With G0W0 with spin-orbit coupling, we obtain for K2Cd(SeO4)2·2H2O (P-1) a calculated band gap of 6.63 eV.
Calculations on Zr₈C₂N (C2/m, #12) with r2SCAN yield a net moment of 0.00 μB per atom.
With r2SCAN, we obtain for the (310) face of argutite (GeO₂) a surface energy of 1.41 J/m².
With r²SCAN+U, we obtain for interstitial C in CaFeO2 (P-421m) (remark: with one O atom pushed out of its site) a binding energy of one added C atom of -4.55 eV and a volume that one added C atom takes up of 13.6 Å³.
With r²SCAN+U, we obtain for Na₂MnSnO₄ (P2/c, #13) a density of 4.97 g/cm³ and an energy above competing phases of 2 meV/atom.
With r2SCAN, we obtain for CoAl4 (Cmmm) an energy of formation of -0.23 eV per atom. In the lab, CoAl4 (γ) shows a formation enthalpy of -161 kJ/mol, or -0.334 eV/atom.
Calculations on AgSbP₂Te₆ (R-3, #148) with r2SCAN yield an electronic permittivity by r2SCAN of 16.71.
With r2SCAN, we obtain for HfW₃₁ (Fm-3m, #225) a bulk modulus of 313 GPa.